formula & symmetry & case & method & result \\
\hline
Ru$_2$IrSi$_3$ & P4/mmm, No. 123 & neutral iridium vacancy (V$_{Ir}$), 24-atom cell, from the pure elements & GGA-PBEsol & defect formation enthalpy ΔH$_f$ 0.45 eV \\
VSnO$_2$ & R$\bar{3}$m, No. 166 & substitutional lead on the tin site (Pb$_{Sn}$), 25% Pb & DFT-LDA & average DOS within approximately ±0.4 eV of the Fermi level 0.755 states/eV per atom; spin polarization ratio near the Fermi energy 81.06 %; M$_{tot}$ per cell 7.232 μ_B; largest local spin magnetic moment μ$_{spin}$ 1.555 μ_B \\
CoCu$_5$Al$_4$ & C2/m, No. 12 & - & GGA-PBEsol & average DOS within approximately ±0.4 eV of the Fermi level 0.500 states/eV per atom; spin polarization ratio near the Fermi energy -20.19 %; largest local spin magnetic moment μ$_{spin}$ 0.643 μ_B \\
NbTeBr$_3$ & P2/c, No. 13 & neutral tellurium vacancy (V$_{Te}$), 40-atom cell & PBEsol+DMFT & largest paramagnetic-state d-shell local moment at long times 0.069 μ_B; maximum short-time (τ = 0) d-shell moment 1.597 μ_B \\
Y2Pd6Sb3 & P-62m & (10-10) surface, 6.6 Å film & TM & work function 4.13 eV \\
IrCuZnGa & - & slab model of the (100) surface, about 10 Å thick & HSE06 hybrid DFT & average DOS within approximately ±0.2 eV of the Fermi level 0.222 states/eV per atom \\
Cu$_2$WO$_5$ & C2/m, No. 12 & substitutional phosphorus on the oxygen site (P$_{O}$) (4-fold site), 1 in 20 & r2SCAN meta-GGA & substitution energy 2.96 eV \\
Cs2AgNbSe4 & Fddd, no. 70 & - & HSE06 hybrid DFT & calculated largest eigenvalue gap in the neighborhood of the Fermi level 2.711 eV; calculated E$_{gap}$ (HOMO-LUMO) 2.711 eV \\
TiAu$_2$ & I4/mmm, No. 139 & - & HISS & average DOS within approximately ±0.2 eV of the Fermi level 0.236 states/eV per atom; spin polarization ratio near the Fermi energy 1.11 %; largest local spin magnetic moment μ$_{spin}$ 0.941 μ_B \\
Sr2Pt4Si3 & I-4m2 & (100) surface, 6.2 Å film & r2SCAN meta-GGA & average nearest-neighbor distance 2.567 Å; film thickness t from the outermost nuclear positions 4.548 Å; minimum interatomic distance 2.347 Å \\
In$_2$Au$_4$SbBi & I4/mmm, No. 139 & neutral indium vacancy (V$_{In}$), 32-atom cell & r2SCAN meta-GGA & average DOS within approximately ±0.4 eV of the Fermi level 0.406 states/eV per atom \\
Mg$_4$SiGe & P4/mmm, No. 123 & - & vdW-DF & calculated electronic band gap 0.43 eV \\